Calculations on a surface Ni atom (bonded to 6 Al and 4 Ni, and to Sn of the adsorbate; 0.1 Å below the adsorbate-free surface's top heavy atom) beside intact adsorbed Sn(NMe2)4 on bare NiAl(110) (coverage 1.08 per nm²) with r2SCAN on r2SCAN+rVV10 geometries (remark: partly dissociated, with a bond stretched by over 18%) yield a Bader atomic charge q(Ni) in the electronic ground state of -1.74 e and a Bader charge on Ni in the core-hole state, including the charge of the hole of -0.97 e.